First-principles data

Formula & Space group & Theory & Remark & Hole conductivity effective mass (directional harmonic mean) [mₑ] \\
\hline
Mg2ZnAs2 & Ibam & DFT (r2SCAN) & doubtful: the gap is so narrow that the bands may be inverted & 0.313 \\
hexagonal Ge2Bi2Te5 & - & rev-vdW-DF2 & - & 0.088 \\